Formula & Symmetry & Method & Result \\
\hline
orthorhombic Sr$_5$Ge$_4$ (strontium germanide) & Pnma & DFT (r2SCAN) & E$_{form}$ -0.66 eV/atom \\
MgMnPt6 & P4/mmm & DFT (r2SCAN) & mean atomic volume 15.0 Å^3/atom \\
rhombohedral ScMgB (scandium magnesium boride) & R$\bar{3}$m & DFT (r2SCAN) & ε″ (interband, 0.5 eV) 69; ε″ (interband, 0.75 eV) 32; ε″ (interband, 1 eV) 22; ε″ (interband, 1.25 eV) 18; ε″ (interband, 1.5 eV) 13; ε″ (interband, 2 eV) 15 \\
hexagonal TiNbAlC (titanium niobium aluminum carbide) & P6$_3$mc & DFT (r2SCAN) & electron occupation of the 2p subshell per carbon atom 3.2; centre of gravity of the occupied C 2p states with respect to the Fermi energy -4.00 eV \\
Ba2IrSnN & P4/mmm & r2SCAN+rVV10 & principal EFG component V$_{zz}$ at the Ba site 12.9 ×10²¹ V/m²; EFG asymmetry (Ba) 0.87; absolute value of the nuclear quadrupole coupling constant of barium 73.9 MHz; Ba NQR frequency ν$_{NQR}$ (highest line) 41.4 MHz; principal EFG component V$_{zz}$ at the Sn site 18.2 ×10²¹ V/m²; EFG asymmetry (Sn) 0.00 \\
Ag2Hg7P8Br6 & C2/m & DFT (r2SCAN) & energy above the convex hull 0.0 meV per atom; cohesive energy of the solid 2.24 eV/atom; mass per unit volume 6.82 g cm⁻³; spin-orbit-corrected formation energy per atom -0.331 eV/atom \\
CaNiGe2 & Immm & DFT (r2SCAN) & mean Bader basin volume V$_{Bader}$ of Ca 13.1 Å3; mean Bader basin volume V$_{Bader}$ of Ni 15.6 Å3; mean Bader basin volume V$_{Bader}$ of Ge 21.5 Å3 \\
K3La2YSe6 & C2/m & r2SCAN+rVV10 shifted to the HSE06 gap & RI (λ = 589 nm, ⊥ ab plane) 2.28; index of refraction for b-polarized light (589 nm) 2.45; index of refraction for a-polarized light (589 nm) 2.45 \\